Simulation summary

## Sc₂O₃ glass, one Ne atom, at one cell's bottleneck, in a ring of 3 Sc and 3 O atoms, centred 1.8 Å from the nearest atom of the undisturbed glass, closest contact Ne to O 2.15 Å
r2SCAN on r2SCAN+rVV10 geometries results
remark: not checked against measurements; a learned potential made the glass
energy barrier for permeation from the gas phase to the highest saddle point on the most favourable path through the glass: 2.99 eV
migration barrier from the lowest-energy site to the highest saddle point on the most favorable path through the glass: 1.79 eV